crystal & symmetry & method & remark & enthalpy of mixing ΔH$_{mix}$ with respect to pure Im-3m rubidium and Im-3m sodium [meV per atom] \\
\hline
trigonal Na1 Rb2 & P-3m1, No. 164 & TPSS & doubtful: it includes the strain energy of another functional's geometry & 30.87 \\